Simulation summary

1. MnAu (P4/mmm), on the lattice of MnPd: HSE06 hybrid DFT DOS near EF (about ±0.4 eV) 0.317 states/eV per atom, largest atomic spin magnetic moment 4.253 Bohr magnetons; vs experiment: unstrained MnAu (phase not stated): ordered moment = 4.6 μB (for Mn, neutron diffraction)
2. C12H12Br4CuN2 (P-1), +1.6% biaxial strain in the (100) plane: r2SCAN+D3(BJ) (remark: doubtful: a missing or small moment may come from starting with too little spin, or none) DOS near EF (about ±0.4 eV) 0.086 states/eV per atom
3. strontium palladium lithium arsenide Sr2PdLiAs2 (Pmmn): DFT (PBEsol) DOS near EF (about ±0.4 eV) 0.348 states/eV per atom
4. intermetallic TaTiIr10 (Pmmm): r2SCAN meta-GGA DOS near EF (about ±0.4 eV) 0.715 states/eV per atom
5. uranium gold antimonide UAuSb2 (P4/nmm), (001) in-plane biaxial strain of +1%: SOGGA DOS near EF (about ±0.4 eV) 1.667 states/eV per atom, largest atomic spin magnetic moment 2.175 Bohr magnetons
6. intermetallic Ti8V3CrIr4 (Pm-3m): OFR2 DOS near EF (about ±0.4 eV) 0.723 states/eV per atom, spin polarization near the Fermi level -57.86 %, largest atomic spin magnetic moment 1.752 Bohr magnetons
7. ordered Ba0.5Ca1.5Pt3Cu (R3m): HSE06 hybrid DFT DOS near EF (about ±0.4 eV) 0.370 states/eV per atom
8. RuPN (Cm): N12 DOS near EF (about ±0.4 eV) 0.296 states/eV per atom
9. Ni5Cu7 (Cmmm): DFT-LDA DOS near EF (about ±0.4 eV) 0.971 states/eV per atom, spin polarization near the Fermi level -13.59 %, largest atomic spin magnetic moment 0.196 Bohr magnetons
10. Hf3Pb3C4Ge2 (Pmm2): r2SCAN meta-GGA DOS near EF (about ±0.4 eV) 0.386 states/eV per atom
11. strontium chromium oxide Sr4Cr3O10 (I4/mmm), (001) in-plane biaxial strain of -0.8%: r2SCAN meta-GGA (remark: not the ground state) DOS near EF (about ±0.4 eV) 0.456 states/eV per atom, spin polarization near the Fermi level 99.93 %, largest atomic spin magnetic moment 2.060 Bohr magnetons, energy difference ΔE with respect to the unstrained lattice -1.039 meV atom⁻¹, half-trace of the in-plane stress tensor (compression negative) -0.442 GPa
12. chromium platinum fluoride CrPtF6 (P-1), spin-unpolarized: SOGGA DOS near EF (about ±0.4 eV) 0.969 states/eV per atom